Simulation summary

[r2SCAN+rVV10] In-doped wurtzite AlN with In on 16.7% of cation sites, 0 GPa, Al40In8N48 quasirandom supercell, single configuration, one polar domain (remark: not checked against measurements): piezoelectric stress constant e33 = 1.37 C m⁻², piezoelectric stress constant e31 = -0.60 C m⁻², piezoelectric stress constant e15 = -0.36 C m⁻², thin-film piezoelectric stress constant e31,f (clamped) = -1.00 C m⁻²
[GGA-PBEsol] wurtzite AlN alloyed with Sr and Si at 4.17% and 4.17% of the cation sites, respectively, 0 GPa, Al44Sr2Si2N48 quasirandom supercell, single configuration, one polar domain (remark: not checked against measurements): piezoelectric stress constant e33 = 1.56 C m⁻², piezoelectric stress constant e31 = -0.55 C m⁻², piezoelectric stress constant e15 = -0.39 C m⁻², thin-film piezoelectric stress constant e31,f (clamped) = -1.05 C m⁻²